Relaxed structures from a DFT study of the reaction MoOCl4* → MoCl4* + O* on Mo(321) precovered with 10.8 NH per nm²

They can include metastable forms and reference structures, such as a clean host or a free molecule. Learned potentials proposed many of the starting structures, and made any amorphous part.

A slab (H12Mo66N12), relaxed in rev-vdW-DF2 with the first 30 atoms held:
90
Lattice="9.9571 0 0 -1.9914 11.1768 0 0 0 25" pbc="T T F"
Mo 0 0 6
Mo 7.966 1.863 6
Mo 5.974 3.726 6
Mo 3.983 5.588 6
Mo 1.991 7.451 6
Mo 0 9.314 6
Mo 2.987 0.532 6.841
Mo 0.996 2.395 6.841
Mo 8.961 4.258 6.841
Mo 6.97 6.121 6.841
Mo 4.978 7.983 6.841
Mo 2.987 9.846 6.841
Mo 5.974 1.065 7.683
Mo 3.983 2.927 7.683
Mo 1.991 4.79 7.683
Mo 0 6.653 7.683
Mo 7.966 8.516 7.683
Mo 5.974 10.379 7.683
Mo 8.961 1.597 8.525
Mo 6.97 3.46 8.525
Mo 4.978 5.322 8.525
Mo 2.987 7.185 8.525
Mo 0.996 9.048 8.525
Mo -0.996 10.911 8.525
Mo 3.983 0.266 9.366
Mo 1.991 2.129 9.366
Mo 0 3.992 9.366
Mo 7.966 5.854 9.366
Mo 5.974 7.717 9.366
Mo 3.983 9.58 9.366
Mo 6.966 0.805 10.187
Mo 4.981 2.677 10.208
Mo 2.99 4.527 10.196
Mo 0.979 6.386 10.199
Mo -1.017 8.241 10.189
Mo 6.962 10.118 10.187
Mo 1.962 8.765 10.998
Mo 0.007 10.622 11.038
Mo 0.025 1.311 11.053
Mo 7.982 3.184 11.078
Mo 5.986 5.065 11.09
Mo 3.986 6.917 11.064
Mo 5.004 0.012 11.897
Mo 3.031 1.868 11.915
Mo 1.033 3.749 11.881
Mo 4.989 9.321 11.875
Mo -0.986 5.597 11.954
Mo 6.964 7.488 11.954
Mo 8.008 0.459 12.784
Mo 6.07 2.307 12.814
Mo 4.103 4.28 12.802
Mo 2.118 6.053 12.804
Mo 0.057 7.921 12.808
Mo 8.064 9.765 12.797
Mo 0.912 1.185 13.512
Mo 2.817 8.574 13.469
Mo 8.903 2.954 13.587
Mo 0.918 10.472 13.575
Mo 6.924 4.902 13.665
Mo 4.929 6.889 13.718
Mo 1.814 3.446 14.218
N 7.397 1.689 14.293
N 5.253 3.443 14.331
N 3.436 5.475 14.313
N 1.303 7.205 14.297
N -0.591 9.176 14.311
Mo 3.702 10.767 14.338
N 7.338 10.987 14.289
Mo 3.843 1.761 14.367
Mo -0.214 5.45 14.452
Mo 7.762 7.412 14.639
Mo 5.914 9.377 14.566
N 8.296 4.167 15.088
N 4.134 8.468 15.103
N 6.236 6.133 15.154
H 9.512 0.038 15.281
H 7.219 1.594 15.305
H 5.335 3.655 15.336
H 3.264 5.327 15.322
H 1.237 7.332 15.319
H -0.697 9.192 15.337
N 3.868 0.025 15.379
N -0.91 6.622 15.942
N 6.957 8.67 16.038
H 8.039 3.985 16.065
H 6.025 5.92 16.138
H 3.895 8.189 16.064
H 1.557 10.975 16.327
H 8.773 6.316 16.884
H 6.968 8.619 17.062
